Computed values

| compound | symmetry | system | functional | remark | result |
|---|---|---|---|---|---|
| tetragonal RuAu | P4/nmm | on the lattice of NiAu | HSE | doubtful: it relaxed to a cell whose proportions differ from the given one's by over 8% | density of states within about 0.2 eV of the Fermi level 0.735 states/eV per atom; mean Fermi velocity 4.639 10⁵ m/s |
| tetragonal SrIr2As2 | I4/mmm | - | MS2 | - | density of states within about 0.2 eV of the Fermi level 0.418 states/eV per atom |
| tetragonal ScNi2P2 | I4/mmm | - | r²SCAN | - | density of states within about 0.2 eV of the Fermi level 0.287 states/eV per atom; Drude plasma energy (mean over directions) 4.079 eV; Drude plasma energy (in the basal plane) 3.888 eV; Drude plasma energy (along c) 4.438 eV; resistivity times mean free path, ρλ (mean over directions) 16.54 10⁻¹⁶ Ω m²; resistivity times mean free path, ρλ (in the basal plane) 18.23 10⁻¹⁶ Ω m² |
| tetragonal VTaMoRu | P4mm | - | PBEsol+SOC | - | density of states within about 0.2 eV of the Fermi level 0.478 states/eV per atom; mean Fermi velocity 3.510 10⁵ m/s |
| tetragonal HfPtPd2 | I4/mmm | - | HSE | - | density of states within about 0.2 eV of the Fermi level 0.280 states/eV per atom; mean Fermi velocity 6.704 10⁵ m/s |
| hexagonal TiAuAl | P-6m2 | - | rev-vdW-DF2 | - | density of states within about 0.2 eV of the Fermi level 0.813 states/eV per atom; mean Fermi velocity 2.962 10⁵ m/s |
| WTaGeSi3 | Amm2 | - | HSEsol | - | density of states within about 0.2 eV of the Fermi level 0.195 states/eV per atom |
| orthorhombic Sn2Ge5C | Cmm2 | +0.8% biaxial strain in the (100) plane | HSE | - | density of states within about 0.2 eV of the Fermi level 0.074 states/eV per atom; energy relative to the unstrained cell 1.455 meV/atom; mean in-plane stress, positive in tension 1.270 GPa |
| cubic MgYPdAu | F-43m | - | r²SCAN | - | density of states within about 0.2 eV of the Fermi level 0.553 states/eV per atom; mean Fermi velocity 7.072 10⁵ m/s; shear modulus (Hill average) 16.83 GPa; Young's modulus (Hill average) 47.67 GPa; elastic constant C11 125.9 GPa; elastic constant C12 78.77 GPa |
| rhombohedral Er2SbSe | R-3m | - | GGA-PBEsol | - | density of states within about 0.2 eV of the Fermi level 3.862 states/eV per atom; mean Fermi velocity 0.408 10⁵ m/s; spin polarisation near the Fermi level -96.77 %; largest spin moment on one atom 2.495 μB |
| Sn2TiTe6 | P-3m1 | - | r2SCAN+D3(BJ) | - | density of states within about 0.2 eV of the Fermi level 0.380 states/eV per atom |
| SrPtBi2 | Cmmm | - | GGA-PBEsol | - | density of states within about 0.2 eV of the Fermi level 0.226 states/eV per atom; shear modulus (Hill average) 16.27 GPa; Young's modulus (Hill average) 44.26 GPa; Poisson's ratio (Hill average) 0.360; longitudinal speed of sound in a polycrystal 2.725 km/s; transverse speed of sound in a polycrystal 1.276 km/s |